Calculated properties

We ran hybrid DFT (HSE06) on Cs4MnFe3O8 (P21/m) and found that its theoretical bandgap energy is 1.33 eV. When Ru2HfTe6 (Pm) is calculated with r²SCAN+rVV10, the V/N is 25.2 Å³ per atom.